Q: What does r²SCAN+rVV10 give for acetone adsorbed on hydroxylated anatase TiO2(001), with 4.7 terminal OH per nm² (coverage 0.78 per nm², reacted: C3H7O2 (with OH from the surface, on Ti)) (remark: not checked against measurements; the real surface's reconstruction is left out; other products may be lower)?
A: The reactive chemisorption energy, gas-phase reference (negative = exothermic) is -0.96 eV.

Q: What does r²SCAN+rVV10 give for Ti-doped t-ZrO2 (P42/nmc, 9.38% Ti on cation sites) (0 GPa, Zr29Ti3O64 quasirandom supercell, single configuration)?
A: The cell volume per cation is 33.47 Å^3.

Q: What does DFT (r2SCAN) give for heavily doped Si (Fd-3m) with B substituting for 0.463% of the host atoms (2.3×10²⁰ cm⁻³) (neutral dopants in a periodic supercell, undoped r2SCAN lattice parameters) (remark: not checked against measurements)?
A: The theoretical change in Eg due only to the lattice strain from the dopants is -0.007 eV.

Task: estimate the a collision-limit estimate on ωB97M-V//PBE0-D3(BJ) with Lindemann falloff result for the gas-phase reaction CH3CHCHN(CH3)CH3 → CH3CHCHNCH3 + CH3 (remark: not checked against measurements).
Answer: log₁₀ kub (s⁻¹), upper bound at T = 300 °C and p(N2) = 100 Pa -6.3

Q: What does hybrid DFT (HSE06) give for Br on O's site in HfO2 in Pca21 (on the 4a site with 3 Hf + 1 O neighbours at a mean 2.21 Å, with the pure elements as reservoirs) (remark: not checked against measurements)?
A: The energy of defect formation with the Fermi level at the gap centre is 6.11 eV, the thermodynamically stable charge state at EF = E_VBM + Eg/2 is 1 e and the defect formation energy at the valence band maximum (q = +1) is 3.07 eV.

Q: What does DFT (r2SCAN) give for an H atom (of a hydroxyl; nearest O at 1.003 and 1.65 Å; its O has In at 2.25 Å (which has 6 O), Ga at 2.28 Å (5 O), In at 2.29 Å (4 O)) at interstitial H (charge -1; as a hydroxyl; nearest metals In at 2.6 Å, In at 2.6 Å, In at 2.7 Å, Ga at 2.8 Å and Ga at 2.9 Å) in amorphous In-Ga-O with In:Ga = 3:1 (remark: such values missed their lab check, which had only other elements; a learned potential made the glass; it may ionize in a larger cell; metals trap two of the electrons, and in HSE06 such forms are almost never as stable as charge +1)?
A: The C_Q(²H) is 0.185 MHz and the electric field gradient asymmetry parameter is 0.06.

Task: estimate the DFT (PBEsol) result for 4H-Ag in P63/mmc (remark: not checked against measurements).
Answer: areal ballistic conductance for transport normal to the (0001) plane 0.861 ×10¹⁵ S/m², areal ballistic conductance for transport normal to the (10-10) plane 0.858 ×10¹⁵ S/m², areal ballistic conductance for transport normal to the (11-20) plane 0.924 ×10¹⁵ S/m², areal ballistic conductance for transport normal to the (10-11) plane 0.865 ×10¹⁵ S/m² and ⟨G/A⟩ in the ballistic limit, averaged over all plane normals 0.882 ×10¹⁵ S/m²

Q: What does hybrid DFT (HSE06) give for an O atom (bonded to 1 Si at 1.63 Å, 1 Hf at 2.22 Å and 1 La at 2.63 Å; 0.4 Å into the amorphous SiO2 from the SiO2/HfO2 interface nearest the channel's lower face) in a stack of La-doped HfO2/SiO2 bilayer on the Si(001) substrate (remark: one small model of the interface)?
A: The net charge on O from ground-state IAO population analysis is -0.91 e.

Q: What does rev-vdW-DF2 give for the loss of one Cl atom from adsorbed MoCl2 to the Mo(110) surface, leaving MoCl* and Cl*, at a carbon precoverage of 5.3 atoms per nm² (periodic surface cell of 1.12 square nanometres) (remark: the layer has a lower arrangement that the search missed; the layer rearranges into a higher form than its reference, and a lower one may exist)?
A: The molybdenum-chlorine distance in the activated complex (bond being broken) is 2.97 angstrom, the imaginary frequency of the transition state (magnitude, rigid slab) is 39 cm-1, the q_ads(TS), net Bader charge is 0.13 e and the zero-point vibrational energy correction to the forward reaction barrier is 0.00 eV.

Task: estimate the LAK on r²SCAN geometries result for an In atom (bonded to 5 O; 3.11 Å from the defect) at an O vacancy holding two H (charge 0; as two H on metals; the missing O was bonded to 2 In, 1 Ga and 1 Zn; nearest metals Ga at 2.2 Å, Zn at 2.2 Å, In at 2.2 Å, In at 2.3 Å and In at 3.6 Å) in amorphous In-Ga-Zn-O (In:Ga:Zn = 10:1:1) (remark: such values missed their lab check, which had only other elements; a learned potential made the glass; the sign means little, as η is near 1).
Answer: C_Q (e²qQ/h) of ¹¹⁵In -168 MHz

Task: estimate the r²SCAN-D4//PBE0-D3(BJ) result for the gas-phase reaction Ge(iPr-fmd)2 → Ge(iPr-fmd) + iPr-fmd (iPr-fmd: N,N'-diisopropylformamidinato) (remark: not checked against measurements).
Answer: BDE at 298 K 278.5 kJ mol⁻¹

Q: What does ωB97M-V//ωB97X-D3(BJ) give for cleavage of free GaCl(OH)2⁺ into GaCl(OH) and OH with the charge remaining on GaCl(OH) (remark: not checked against measurements)?
A: The dissociation energy at 0 K is 1.18 eV.